DFT results

Calculations on MoF_ads → Mo_ads + F_ads on Mo3Si(110), Si-terminated with rev-vdW-DF2 (remark: this method missed its lab check; the saddle has no imaginary mode on a rigid slab; an earlier saddle may be higher) yield a transition-state energy relative to the adsorbed reactant of 1.07 eV.

With optB88-vdW//rev-vdW-DF2, we obtain for Mo(NH2)F5* rearrangement to Mo(HF)(NH)F4* over Mo/N-terminated β-Mo2N(001) (remark: the same calculation in rev-vdW-DF2 missed its lab check; only an estimate, as no saddle converged; further bonds break past the saddle; the top lies below the separated reactants or products) a transition-state energy relative to the adsorbed reactant of 0.74 eV.

With optB88-vdW//rev-vdW-DF2, we obtain for the reaction COH* → OH* + C* on Si-terminated tetragonal MoSi2(112) (remark: the same calculation in rev-vdW-DF2 missed its lab check) a transition-state energy relative to the adsorbed reactant of 1.02 eV.

With optB88-vdW//rev-vdW-DF2, we obtain for the elementary step CH2CO* + * → CH2* + CO* on Rh(111) (remark: the same calculation in rev-vdW-DF2 missed its lab check) a transition-state energy relative to the adsorbed reactant of 0.57 eV and an apparent activation barrier, referenced to the gas-phase reactant of -1.14 eV.

With r2SCAN+rVV10//rev-vdW-DF2, we obtain for CH3CH2CHCH2* → CH3CHCHCH2* + H* on Ru(10-11) (remark: the same calculation in rev-vdW-DF2 missed its lab check) a transition-state energy relative to the adsorbed reactant of 0.13 eV and an apparent activation barrier, referenced to the gas-phase reactant of -1.93 eV.

Calculations on CH3CHCHCH2* → CH2CHCHCH2* + H* on Mo(110) with r2SCAN+rVV10//rev-vdW-DF2 (remark: the same calculation in rev-vdW-DF2 missed its lab check) yield a transition-state energy relative to the adsorbed reactant of 0.33 eV.

With rev-vdW-DF2, we obtain for bond cleavage in CH3OH* yielding CH3* and OH* on the Sc/Si-terminated (010) facet of ScSi (axes chosen so that c < a < b) (remark: this method missed its lab check; the program warned about an electronic state) a transition-state energy relative to the adsorbed reactant of 0.84 eV.

Calculations on the reaction Al(CH3CH(CH2)CH3)(Cp)* → Al(CH3CH(CH2)CH3)* + (Cp)* on Al/Ir-terminated IrAl(110) with optB88-vdW//rev-vdW-DF2 (remark: the same calculation in rev-vdW-DF2 missed its lab check; the saddle is mainly another motion than the bond's breaking) yield a transition-state energy relative to the adsorbed reactant of 0.75 eV.